DFT results

formula & case & theory & remark & result \\
\hline
amorphous SiO2 with 4.1 OH groups/nm² & F atom (bonded to O of the surface) of reacted F2 (split into F (on Si) and FHO (with OH from the slab, with no bond to the surface)), surface concentration Γ = 0.69 nm⁻² & HSE06 ΔSCF on r2SCAN+rVV10 geometries & its lab check passed, but had no case like this; one small patch, and a learned potential made the glass; the surface is metastable, as it has a lower form; other products may be lower; less sure, as electrons probably drifted into a level that the hole pulls down & EB(F 1s) (adsorbate-free surface E_vac = 0, calibrated to one experimental line) 693.19 eV \\
bare RuAl(110) & F atom (bonded to Al and Ru of the surface; one of 2 alike) of reacted F2 (split into 2 × F (on Al and Ru)), coverage 1.00 per nm² & PBEsol ΔSCF on r2SCAN+rVV10 geometries & its lab check passed, but had no case like this; other products may be lower & F 1s core-electron binding energy (CEBE) from EF on a scale anchored to one measured line 684.28 eV \\
Y2O3(111) (bixbyite, fluorinated, F coverage 9.3 nm⁻²) & surface F atom (bonded to 3 Y; 0.3 Å below the surface's top heavy atom; one of 15 alike) & HSE06 ΔSCF on r2SCAN+rVV10 geometries & its lab check passed, but had no case like this; one of several forms of this termination & F 1s core ionization energy (vacuum-level reference, calibrated using one measured peak) 689.58 eV \\
TiN(111) with a mixed O/OH termination (O:OH = 2:1) filling all sites of the next N layer & F atom (bonded to Hf; accepting an H bond from O; one of 3 alike) of intact adsorbed HfF4, surface concentration Γ = 1.08 nm⁻² & RPBE ΔSCF on r2SCAN+rVV10 geometries & its lab check passed, but had no case like this; an idealized termination & F 1s core-electron binding energy (CEBE) from EF on a scale anchored to one measured line 685.97 eV \\
surface-hydroxylated m-HfO2(-111) (2.3 OH_t and 2.3 OH_br per nm²) & F atom (in F4HMoO; bonded to Mo; one of 2 alike) of the adsorbed product of the step O-MoF5* + H2O → O-MoF4(OH)* + HF (earlier: MoF6 binds at O-H and loses F as HF), surface concentration Γ = 0.76 nm⁻² & r2SCAN ΔSCF on r2SCAN+rVV10 geometries & its lab check passed, but had no case like this; the product may have lower forms & EB(F 1s) (adsorbate-free surface E_vac = 0, calibrated to one experimental line) 690.41 eV \\
amorphous Al2O3 bearing 7.2 fluorine atoms per square nanometer & surface F atom (bonded to 2 Al; 0.1 Å above the adsorbate-free surface's top heavy atom) beside intact adsorbed TaCl5, surface concentration Γ = 0.90 nm⁻² & r2SCAN ΔSCF on r2SCAN+rVV10 geometries & its lab check passed, but had no case like this; one small patch, and a learned potential made the glass; the surface is metastable, as it has a lower form; a bond of the surface opens & EB(F 1s) (adsorbate-free surface E_vac = 0, calibrated to one experimental line) 692.90 eV \\
β-Si3N4(0001) slab terminated by 6.0 NH2 and 6.0 NH per square nanometer of surface & F atom (in C5HF6O2, which has no bond to the surface; bonded to C; one of 6 alike) of reacted hexafluoroacetylacetone (enol) (split into C5HF6O2 (with no bond to the surface) and H (on N)), surface concentration Γ = 0.67 nm⁻² & HSE06 ΔSCF on r2SCAN+rVV10 geometries & its lab check passed, but had no case like this; other products may be lower & EB(F 1s) (adsorbate-free surface E_vac = 0, calibrated to one experimental line) 692.04 eV \\
(2×1)-reconstructed Si(100) surface with each dimer atom capped by one H & F atom (bonded to Si of the surface; one of 2 alike) of reacted SF6 (split into F4S (with no bond to the surface) and 2 × F (on Si)), surface concentration Γ = 0.85 nm⁻² & HSE06 ΔSCF on r2SCAN+rVV10 geometries & its lab check passed, but had no case like this; other products may be lower & EB(F 1s) (adsorbate-free surface E_vac = 0, calibrated to one experimental line) 690.66 eV \\
amorphous InGaZnO4 with 6.9 OH groups/nm² & F atom (bonded to C; one of 6 alike) of intact adsorbed hexafluoroacetylacetone (enol), surface concentration Γ = 0.86 nm⁻² & PBEsol ΔSCF on r2SCAN+rVV10 geometries & its lab check passed, but had no case like this; one small patch, and a learned potential made the glass; the surface is metastable, as it has a lower form; at best metastable, as a reacted form is lower; a bond of the surface opens & EB(F 1s) (adsorbate-free surface E_vac = 0, calibrated to one experimental line) 693.05 eV \\
bare Ru(0001) & F atom (bonded to C; F-C 1.38 Å; one of 2 alike) of intact adsorbed hexafluorobutadiene, coverage 0.99 per nm² & r2SCAN ΔSCF on r2SCAN+rVV10 geometries & its lab check passed, but had no case like this & F 1s core-electron binding energy (CEBE) from EF on a scale anchored to one measured line 685.00 eV \\
GaN(10-10), with one F on each top Ga and one H on each top N & surface F atom (bonded to Ga; accepting an H bond from N; level with the surface's top heavy atom; one of 6 alike) & r2SCAN ΔSCF on r2SCAN+rVV10 geometries & its lab check passed, but had no case like this & F 1s core ionization energy (vacuum-level reference, calibrated using one measured peak) 690.48 eV \\
all-amorphous SiO2-on-InGaZnO4 stack & added F atom (bonded to 1 Zn at 1.92 Å and 1 In at 2.16 Å with an angle of 143°; 1.4 Å into the amorphous InGaZnO4 from the interface) at an O vacancy with added 2 F (charge 0; 1.3 Å into the amorphous InGaZnO4 from the interface) in a stack & r2SCAN ΔSCF on HSE06 geometries & atoms' shifts narrowly missed their lab check; one small model of the interface & F 1s BE vs. amorphous InGaZnO4 VBM (calibrated to one measured line) 682.92 eV \\
Ir(111) with a quarter monolayer of O adsorbed at fcc hollows in a (2×2) pattern & F atom (bonded to Ir of the surface) of reacted hexafluorobutadiene (split into F (on Ir) and C4F5 (on Ir and O)), surface concentration Γ = 0.98 nm⁻² & RPBE ΔSCF on r2SCAN+rVV10 geometries & its lab check passed, but had no case like this; other products may be lower & F 1s core-electron binding energy (CEBE) from EF on a scale anchored to one measured line 682.15 eV \\
fluorinated MgO(111), with 13.1 bridging F per nm² & surface F atom (bonded to 3 Mg; level with the surface's top heavy atom; one of 12 alike) & HSE06 ΔSCF on r2SCAN+rVV10 geometries & its lab check passed, but had no case like this & F 1s core ionization energy (vacuum-level reference, calibrated using one measured peak) 692.09 eV \\